Simulation summary

Formula; Symmetry; Case; Functional; Remark; Result
the gas-phase dissociative ionization e⁻ + Nb(SH)3 → Nb(SH)2 + SH⁺ + 2 e⁻; -; -; ωB97M-V//ωB97X-D3(BJ); "not checked against measurements; the neutral has a lower form"; thermochemical threshold at 0 K 13.89 eV
the reaction NH2N* → NH2* + N* on Mo(111); -; -; rev-vdW-DF2; this method missed its lab check; ETS − EIS, with the adsorbed reactant as initial state 0.29 eV
2H-WSe2; -; Cr_W, with the pure elements as reservoirs; rev-vdW-DF2 with HSE06 band edges; "a lower state may be missing; not checked against measurements"; "energy of defect formation with the Fermi level at the gap centre 0.24 eV; defect charge state q (EF at midgap) 0.00 e"
alpha-quartz SiO2; P3221; C_O-Ga_Si associate, charge -1, spin 1, about C1 symmetry, nucleus: C with 1 Si at 1.77 Å and 1 Ga at 1.89 Å, part of the defect and with the most spin; r2SCAN on HSE06 geometries; in a test radical the isotropic part was over 25% off the all-electron value; "¹³C Fermi contact term a 171 MHz; dipolar ¹³C hyperfine coupling constant T (A∥ = a_iso + 2T) -36.6 MHz"
diamond cubic Si; -; Pt_Si, charge -1, spin 1/2, about C1 symmetry, nucleus: Si with 4 Si at 2.35 to 2.36 Å, 3.73 Å from the atom with the most spin; DD-PBE0 on HSE06 geometries; "not the lowest state that a search found; the ground state is unsure"; net spin within the atom's Voronoi cell 0.033 electrons
the gas-phase dissociative electron attachment e⁻ + As(SH) → As + SH⁻; -; -; CCSD(T)//ωB97X-D3(BJ); not checked against measurements; thermochemical threshold at 0 K 0.09 eV
gaseous tetrakis(ethylmethylamido)hafnium (Hf(NEtMe)4); -; Hf atom (bonded to 4 N), isolated molecule; r2SCAN ΔSCF on r2SCAN+rVV10 geometries; "its lab check passed, but lacked some of these elements; less sure for a transition metal in a compound"; "Hf 4f7/2 binding energy shift relative to Hf bonded to 4 Cl in gas-phase HfCl4 -4.13 eV; Hf 4f7/2 BE shift, initial-state part (reference: Hf bonded to 4 Cl in gas-phase HfCl4) -3.65 eV; final-state effect on the Hf 4f7/2 core-electron binding energy shift from Hf bonded to 4 Cl in gaseous HfCl4 -0.48 eV"
gaseous SnF(OH)⁻; -; doublet, anion of: fluoro(hydroxo)tin; ωB97X-D3(BJ); -; "net atomic charge of tin in the Hirshfeld scheme -0.20 e; net atomic charge of fluorine in the Hirshfeld scheme -0.42 e; charge on the hydroxy group from Hirshfeld population analysis -0.38 e; Hirshfeld ρs(Sn) 0.90; Hirshfeld ρs(F) 0.04; Hirshfeld spin density on the hydroxide ligand 0.06"
low-density non-crystalline InGaZnO4 (mass density 5.53 g/cm³); -; "In atom (bonded to 4 O and 1 H; to 4 O without the defect; 1.89 Å from the defect) at an O vacancy holding two H (charge 0; as two H on metals; the missing O was bonded to 1 In, 1 Ga and 1 Zn; nearest metals Zn at 2.6 Å, In at 2.6 Å, Ga at 2.7 Å, Zn at 2.9 Å and Zn at 3.2 Å)"; r2SCAN meta-GGA; "not checked against measurements; a learned potential made the glass; with the core hole its sign may differ"; "initial-state contribution to the In 1s binding energy shift from the average over In atoms in the defect-free film -0.37 eV; initial-state In 1s core-level binding energy shift relative to the same atom in the defect-free structure -0.62 eV"
amorphous In-Zn oxide (In:Zn = 1:3); -; Zn atom (bonded to 4 O at 1.88 to 2.02 Å), defect-free, quenched sample 1; r2SCAN with semicore states; "such values missed their lab check; a learned potential made the glass"; ⁶⁷Zn quadrupole coupling constant (C_Q) -16.2 MHz
amorphous phase of In-Ga-Zn-O with 5:1:3 cation stoichiometry; -; "O atom (bonded to 1 In, 1 Ga and 1 Zn; 2.62 Å from the defect) at an O vacancy holding one H (charge -1; as H on metal; the missing O was bonded to 2 In, 1 Ga and 1 Zn; nearest metals Ga at 2.0 Å, In at 2.2 Å, In at 2.2 Å, Zn at 2.3 Å and In at 3.4 Å)"; HSE06 on r2SCAN geometries; "such values missed their lab check; a learned potential made the glass; it may ionize in a larger cell; metals trap two of the electrons, and in HSE06 such forms are almost never as stable as charge +1"; ¹⁷O quadrupolar coupling constant C_Q 5.20 MHz
Si-for-Hf substitution in a monoclinic HfO2(010) stack with TiN(001) electrodes on both sides and 3.7 extra O per nm²; -; 3.6 Å from the electrode's outer plane at interface 1, in the monoclinic HfO2, at a site bonded to 6 O, 9.4×10¹³ per cm²; HSE06 hybrid DFT; "one site in one model; includes a wider rearrangement of the stack; a hybrid's energy for a metal is a doubtful reference; not checked against measurements"; E_form at the electrode EF (vs. Si and hcp Hf) 2.76 eV